| Crystal | Space group | System | Method | Remark | Log10 of the solubility in Ar atoms per host atom (100 °C) | Log10 of the solubility in Ar atoms per host atom (400 °C) | Log10 of the solubility in Ar atoms per host atom (800 °C) |
|---|---|---|---|---|---|---|---|
| Ta2N | P-31m, trigonal | Ar interstitial defect (Ar_i), in equilibrium with argon at 1 bar, assuming no compound precipitates | RPBE on rescaled r²SCAN geometries | not checked against measurements; the lowest interstitial has a host atom off its site, which may take a high barrier to reach; in the undisturbed crystal it would dissolve less, bind to vacancies more strongly and perhaps move faster | -171.0 | -98.0 | -64.1 |
| TiAl3 | I4/mmm, tetragonal | Ar interstitial defect (Ar_i), Ar kicks one Al atom off its site and occupies it, Ar pressure of 1 bar, assuming no compound formation | RPBE on rescaled r²SCAN geometries | not checked against measurements; the lowest interstitial has a host atom off its site, which may take a high barrier to reach; in the undisturbed crystal it would dissolve less, bind to vacancies much more strongly and perhaps move faster | -119.3 | -68.9 | -45.5 |
| RuSi | Pm-3m, cubic | Ar interstitial defect (Ar_i), Ar kicks one Si atom off its site and occupies it, Ar pressure of 1 bar, assuming no compound formation | r2SCAN meta-GGA | not checked against measurements; the small cell strains the interstitial, raising its energy | -188.5 | -107.1 | -69.4 |